gas-phase dissociative ionization e⁻ + Sn(tBu)(NMe2)3 → Sn(tBu)(NMe2)2⁺ + NMe2 + 2 e⁻
functional: r2SCAN-D4//ωB97X-D3(BJ)
remark: not checked against measurements
thermodynamic threshold energy at 0 K: 8.08 eV

aqueous In(OH)₂(H₂O)-NHIn(OH)₂(H₂O) + H₃PO₄ reaction (In–N cleavage, InN cluster model), extra explicit waters: 3, etchant: 1 M, path: new group binds to the metal first
functional: ωB97M-V/C-PCM//B3LYP-D4
remark: this method missed its lab check; includes the metal's uptake of water; the metal may hold too few waters; forms with a further bridge, which can be much lower, were left out
ΔG of the reactant complex vs. separated reactants (25 °C): -72.8 kJ/mol
free energy of the In–O bond-forming transition state TS1 relative to the isolated reactants at 25 °C: -42.9 kJ/mol
relative free energy ΔG of IM1 at 25 °C (bond still intact, new ligand other than water at the metal centre, separated reactants taken as zero): -97.9 kJ/mol
ΔG(separated reactants → transition state 2) for forming the In–O bond at 25 °C: -65.6 kJ/mol
G(INT2) − G(separated reactants) at 25 °C (bond intact, new non-aqua ligand on the metal): -93.3 kJ/mol
Gibbs free energy change from the isolated reactants to the third transition state (coupled In-N cleavage and H transfer) at 25 °C: -15.1 kJ/mol

the reaction CH3CH(CH3)NH2* → CH3CH(CH3)NH* + H* on Al/Ni-terminated NiAl(110)
functional: rev-vdW-DF2
N-H separation at the saddle point for the dissociating bond: 1.69 Å
TS imaginary mode frequency with a frozen slab (absolute value): 534 cm-1
q_ads(TS), net Bader charge: -0.64 e
ΔE_ZPE‡ for the forward reaction: -0.24 eV

gas-phase reaction Hf(NHtBu)4 → Hf(NH2)(NHtBu)3 + Me2C=CH2
functional: r2SCAN-D4//PBE0-D3(BJ)
remark: not checked against measurements
Δ‡H at 298 K (one step): 279.6 kJ/mol

dissociation of adsorbed SiH₃OH into SiH₂OH* and H* on Si-terminated Mo₃Si(110)
functional: optB88-vdW//rev-vdW-DF2
remark: not checked against measurements
energy change of the surface reaction, each species adsorbed on its own: 0.32 eV

bare molybdenum(110), reaction Mo(PhEt)2 → C16H19Mo* + H* (by C-H scission; Mo(PhEt)2 = bis(ethylbenzene)molybdenum) at a full inhibitor layer of butanethiol (bound by BuSH → C4H9S* + ½ H2; 5.9 per nm²), 1.54 nm² surface unit cell
functional: r2SCAN+rVV10
remark: not checked against measurements; from a constrained structure, not a true saddle; the inhibitors move aside, over an unknown barrier
activation barrier relative to the adsorbed state: 4.70 eV

a 5-atom Rh cluster on bare α-Al2O3(0001), lowest flat-lying form
functional: r2SCAN+rVV10
remark: the flat form isn't level
minimum intra-cluster Rh-Rh bond length: 2.35 Å
min. distance to a surface oxygen atom: 2.20 Å
Σq_Bader over the cluster atoms: -0.36 e
Σm_Hirshfeld over the cluster atoms (spin only): 4.7 μ_B
adhesion energy of the cluster to the support, without cluster relaxation energy (positive = attractive): 6.42 eV

a-InGaZnO (In:Ga:Zn = 1:1:2), In atom (bonded to 6 O; 2.87 Å from the defect) at interstitial H (charge +1; as a hydroxyl; nearest metals Zn at 2.3 Å, Zn at 2.5 Å, Ga at 2.5 Å, In at 2.9 Å and Ga at 3.0 Å)
functional: r²SCAN
remark: not checked against measurements; a learned potential made the glass; without the cell's charged background, about 0.2 eV higher per unit of positive charge; with the core hole its sign may differ
initial-state In 1s binding energy relative to the average for indium in the defect-free film: -0.36 eV
In 1s binding energy shift without final-state effects, relative to the same atom in the absence of the defect: 0.30 eV